Ce2O3 (cerium(III) oxide) (space group P-3m1) by DFT (r2SCAN) => density 6.93 g/cm³, energy above competing phases 25 meV/atom, cohesive energy 6.92 eV/atom; vs observed: density 6.86 g/cm³ (trigonal)
melilite-type La2Be2GeO7, no spin by r2SCAN+U => density 5.45 g/cm³
ScMg3 (space group Pm-3m) by DFT (PBEsol) => density 2.18 g/cm³, states at Fermi level 0.93 per eV per atom
cubic rubidium lead bromide by DFT (r2SCAN) => density 4.26 g/cm³, energy above competing phases 58 meV/atom, cohesive energy 2.92 eV/atom